First-principles data

Crystal; Case; Theory; Remark; Magnitude of the vacuum potential step across the slab [eV]
freestanding (001)-oriented tetragonal ZrO2 (P42/nmc) thin film with a thickness of 6 cation layers; indexed on a 3.6 × 3.6 × 5.2 Å cell, with 2 HCl taken up on each face per 26 Å² cell; LDA on r2SCAN+rVV10 geometries; "not checked against measurements; sensitive to the arrangement of H"; 0.00
isolated slab with 6 metal-atom layers built from bulk ferroelectric Pca21 HfO2 in the (010) orientation; polar axis c, with 1 HF taken up on each face per 26 Å² cell; LDA on r2SCAN+rVV10 geometries; "not checked against measurements; sensitive to the arrangement of H"; 0.00
freestanding (111)-oriented monoclinic Hf0.5Zr0.5O2 (P21/c) thin film with a thickness of 5 cation layers; Hf and Zr in alternate planes, with 4 H2O taken up on each face per 49 Å² cell; r2SCAN on r2SCAN+rVV10 geometries; "not checked against measurements; sensitive to the arrangement of H"; 0.12